Calculated properties

Q: What does PBEsol give for Ti₄Nb₂CN₅ (No. 12)?
A: The elastic Debye temperature is 842.5 K.

Q: What does PBEsol give for ZrNbCAs (No. 164)?
A: The density of states within about 0.2 eV of the Fermi level is 0.183 states/eV per atom, the shear modulus (Hill average) is 130.6 GPa, the Young's modulus (Hill average) is 321.0 GPa, the elastic constant C11 is 331.9 GPa, the elastic constant C12 is 106.8 GPa and the elastic constant C13 is 139.0 GPa.

Q: What does LDA give for a Fe_{Ir} center (next to 6 Hf, 4 Ir and 2 Mg) in MgHf₅Ir₆ (No. 12) (on 1 of 12 sublattice sites)?
A: The density of states within about 0.4 eV of the Fermi level is 0.619 states/eV per atom.

Task: estimate the r2SCAN result for a Zn_{Al} center (next to 1 Ni and 7 Ru) in Ru₆NiAl₇ (No. 148) (on 1 of 14 sublattice sites).
Answer: lattice constant a 11.11 Å, lattice constant c 5.138 Å, mean distance from the doped site to its 8 nearest neighbours 2.574 Å and change in volume per atom 0.051 %